DFT results

At the PBEsol level, LiV2N3 (Cmcm, #63) shows a bulk modulus K of 156 GPa. According to r2SCAN, hexagonal YPdAl (P-62m) has a bulk modulus K of 100 GPa.